Computed values

r²SCAN predicts that interstitial Si in MoSi2 (space group I4/mmm) (remark: not checked against measurements; a lower path may exist) has a pressure derivative of the migration enthalpy, ∂H$_{m}$/∂p, for hops along c of 7.6 Å3, a harmonic TST attempt frequency (Vineyard) for hops along c of 6.0 THz and an absolute value of the imaginary vibrational frequency at the transition state for the jump along the c axis of 4.3 THz.